| compound | symmetry | method | color coordinate L* | CIELAB a* | b* | CIELAB chroma C* |
|---|---|---|---|---|---|---|
| PdNi8P2 | P-1 | DFT-r2SCAN | 80 | 0.00 | 7 | 7 |